Simulation summary

formula	symmetry	system	theory	remark	energy of substitution [eV]
Zr6In2N	No. 225	P_N, substituted fraction x = 1/4	r²SCAN+D3(BJ)-ATM	-	1.4
K2YScTe4	No. 10	Br_Te (next to 3 K, 1 Sc and 2 Y), substituted fraction x = 1/16	PBEsol	-	-0.5
ordered BiSbS0.5Te2.5	No. 8	Se_Te (site 5 of 5), substituted fraction x = 1/15	PET-OMat-S (machine-learned potential)	doubtful: it includes the strain energy of another functional's geometry	-0.1
RbNbS3	Cm	As substituting for S (site 3 of 4), 1 in 18	PBEsol	-	1.8
CaSc2Pt3	No. 123	Co_Pt (14-fold site), substituted fraction x = 1/12	r2SCAN	-	2.3
Ti3Nb3Ge4	No. 5	Sn_Ge (site 2 of 3), substituted fraction x = 1/12	PET-OMAD-S (machine-learned potential)	-	1.5
TiS	P63/mmc	V substituting for Ti, 1 in 18	r2SCAN	-	1.2
PdNF	No. 2	S_F, substituted fraction x = 1/12	PBEsol	-	1.6